First-principles data

We ran PBE on TiTaO₄ (No. 65) and found that its mean atomic volume is 11 Å^3/atom.
When ordered Sn₀.₃₇₅Si₀.₁₂₅Ge₀.₅ (No. 215) is calculated with LDA, the mean atomic volume is 26 Å^3/atom.